DFT results

According to DD-r2SCANH, cubic KBH₄ (Pm3̄n, #223) has an excess of the least direct gap over the band gap by DD-r2SCANH of 0.00 eV.

At the DD-r2SCANH with spin-orbit coupling level, cubic Cs₂PoF₆ (Fm3̄m, #225) shows an excess of the least direct gap over the band gap by DD-r2SCANH of 0.26 eV.

At the DD-r2SCANH with spin-orbit coupling level, tetragonal AlCs₂F₇ (P4/mmm, #123) shows an excess of the least direct gap over the band gap by DD-r2SCANH of 0.15 eV.

At the DD-r2SCANH with spin-orbit coupling level, tetragonal HgCuPS₄ (I4̄, #82) shows an excess of the least direct gap over the band gap by DD-r2SCANH of 0.18 eV.

At the DD-r2SCANH with spin-orbit coupling level, orthorhombic Ta₂BiCsO₇ (Amm2, #38) shows an excess of the least direct gap over the band gap by DD-r2SCANH of 0.17 eV.

At the DD-r2SCANH with spin-orbit coupling level, SrIn2Se4 (I422) shows an excess of the least direct gap over the band gap by DD-r2SCANH of 0.03 eV.

According to DD-r2SCANH with spin-orbit coupling, orthorhombic PtSrBaH₆ (Pbam, #55) has an excess of the least direct gap over the band gap by DD-r2SCANH of 0.02 eV.

At the DD-r2SCANH with spin-orbit coupling level, cubic PaInBa₂O₆ (Fm3̄m, #225) shows an excess of the least direct gap over the band gap by DD-r2SCANH of 0.00 eV.

At the DD-r2SCANH with spin-orbit coupling level, orthorhombic Au₂CuCsS₂ (Cmcm, #63) shows an excess of the least direct gap over the band gap by DD-r2SCANH of 0.08 eV.

According to DD-r2SCANH with spin-orbit coupling, cubic PbCs₂Cl₆ (Fm3̄m, #225) has an excess of the least direct gap over the band gap by DD-r2SCANH of 0.00 eV.

According to DD-r2SCANH with spin-orbit coupling, trigonal AlBaRbF₆ (P3m1, #156) has an excess of the least direct gap over the band gap by DD-r2SCANH of 0.00 eV.

According to DD-r2SCANH with spin-orbit coupling, rhombohedral Re₃S₂Br₅ (R3, #146) has an excess of the least direct gap over the band gap by DD-r2SCANH of 0.01 eV.